ZnGaSnBi3 [#44] / DFT-PBEsol / ΔE_f 0.11 eV per atom
half-Heusler MnPtSn [F-43m] / DFT-HSE06 / ΔE_f -0.63 eV per atom
RuF2I2 [Cmmm] / MS-PBEl (remark: not the ground state; doubtful: it includes the strain energy of another functional's geometry) / ΔE_f -0.77 eV per atom
MgHgMn2Te4 [#160] / MACE-MPA-0+D3(BJ) (machine-learned potential) (remark: not the ground state) / ΔE_f -0.25 eV per atom